Calculated properties

| Formula | Case | Theory | Cation relaxation energy (E_relaxed − E_neutral geometry) [eV] | Energy of the optimised anion relative to the vertically formed anion [eV] |
|---|---|---|---|---|
| gaseous WCl5(OMe2) | name: pentachloro(dimethyl ether)tungsten | ωB97M-V//ωB97X-D3(BJ) | -0.22 | -0.27 |
| gaseous TiCl3Br | name: bromotrichlorotitanium | ωB97M-V//ωB97X-D3(BJ) | -0.44 | -0.54 |
| gaseous IrH(CO) | name: carbonylhydridoiridium | ωB97M-V//ωB97X-D3(BJ) | -0.12 | -0.95 |
| gaseous W(CO)3 | name: tricarbonyltungsten | ωB97M-V//ωB97X-D3(BJ) | -0.24 | -0.05 |